{"compound": "TiGe3C4", "space_group": "P3m1", "method": "DFT-PBEsol", "hole effective mass (harmonic mean over directions) [mₑ]": 0.521, "Hill-averaged shear modulus G_H [GPa]": 98.80, "isotropic Young's modulus in the Voigt–Reuss–Hill (VRH) scheme [GPa]": 250.1, "elastic modulus C11 [GPa]": 357.1, "elastic modulus C12 [GPa]": 100.8}